{"compound": "Ga4Al3Sb7", "space_group": "R3", "system": "point defect Va_Al⁰, 28-atom supercell, referenced to the pure elements", "method": "r2SCAN+D4", "E_f [eV]": 2.83}
{"compound": "Pb5Sn2S5Se2", "space_group": "Cm", "system": "point defect Se_S⁰ (site 2 of 5), 42-atom supercell, referenced to the pure elements", "method": "HSE06", "E_f [eV]": -0.03}
{"compound": "LaAu2GaSi", "space_group": "P4/nmm", "system": "point defect Ga_La⁰, 40-atom supercell, referenced to the pure elements", "method": "r2SCAN+SOC", "E_f [eV]": 4.67}
{"compound": "In3GaAl2As6", "space_group": "Cm", "system": "neutral Al-on-In antisite (site 1 of 3), 36-atom cell, from the pure elements", "method": "SevenNet-0 (machine-learned potential)", "E_f [eV]": -0.61}
{"compound": "YRh4Ga2Al", "space_group": "R-3m", "system": "neutral Rh vacancy (14-fold site), 32-atom cell, from the pure elements", "method": "r2SCAN+SOC", "remark": "doubtful: it includes the strain energy of another functional's geometry", "E_f [eV]": 2.15}
{"compound": "ScRhPtZn", "space_group": "F-43m", "system": "point defect Va_Pt⁰, 32-atom supercell, referenced to the pure elements", "method": "SCAN+rVV10", "remark": "doubtful: it includes the strain energy of another functional's geometry", "E_f [eV]": 2.42}
{"compound": "SnGe5Si8", "space_group": "Cm", "system": "point defect Sn_Ge⁰ (next to 1 Ge, 1 Si and 2 Sn), 28-atom supercell, referenced to the pure elements", "method": "PBEsol", "E_f [eV]": 0.52}
{"compound": "Ca2ZrPd9", "space_group": "P4/mmm", "system": "point defect Va_Pd⁰ (site 2 of 4), 24-atom supercell, referenced to the pure elements", "method": "PBEsol", "E_f [eV]": 0.98}
{"compound": "Sc2Ga2GeO8", "space_group": "C2/m", "system": "neutral Ge-on-Ga antisite, 26-atom cell, from the pure elements", "method": "r2SCAN+D3(BJ)-ATM", "E_f [eV]": 2.93}
{"compound": "Ag2CuAlSe4", "space_group": "I-4", "system": "point defect O_i⁰, 32-atom supercell, referenced to the pure elements", "method": "HSE06", "remark": "doubtful: it includes the strain energy of another functional's geometry", "E_f [eV]": -0.97}
{"compound": "BaCaCu2Si2", "space_group": "P-3m1", "system": "neutral Ca vacancy, 24-atom cell, from the pure elements", "method": "HSE06", "remark": "doubtful: it includes the strain energy of another functional's geometry", "E_f [eV]": 4.11}
{"compound": "In2Ga4PAs5", "space_group": "Cm", "system": "point defect Va_Ga⁰ (site 3 of 4), 36-atom supercell, referenced to the pure elements", "method": "PBEsol", "E_f [eV]": 3.39}